First-principles data

Calculations on Ba2Pt4ZnGe3 in P-4m2, No. 115 with r²SCAN yield an imaginary part of the interband dielectric function at 3 eV of 8.6 and an imaginary part of the interband dielectric function at 5 eV of 6.0.
Calculations on Ba2CuAg in Amm2, No. 38 with r²SCAN yield an imaginary part of the interband dielectric function at 3 eV of 6.7 and an imaginary part of the interband dielectric function at 5 eV of 2.3.
Calculations on La6SnSb in P4/mmm with r²SCAN yield an imaginary part of the interband dielectric function at 3 eV of 13 and an imaginary part of the interband dielectric function at 5 eV of 7.6.
Calculations on La2Pt9Zn in Cmmm, No. 65 with r²SCAN yield an imaginary part of the interband dielectric function at 3 eV of 15 and an imaginary part of the interband dielectric function at 5 eV of 7.2.